crystal & symmetry & method & result \\
\hline
AlB2-type vanadium diboride & P6/mmm, hexagonal & PBEsol & electron-phonon resistivity at 300 K along the direction of highest conductivity 6.16 μΩ cm; ρ$_{max}$/ρ$_{min}$ over crystal directions 1.33; electron-phonon resistivity at 77 K in the Ziman approximation 0.28 μΩ cm; relative temperature coefficient of the electron-phonon resistivity, d(ln ρ)/dT, at 300 K 0.497 % per K; τ$_{Drude}$(300 K) 17.4 fs; plasma frequency (PBEsol) 6.18 eV \\
Zr$_6$RuBi$_2$ & P-62m, hexagonal & r2SCAN & average volume per atom 23 Å³/atom \\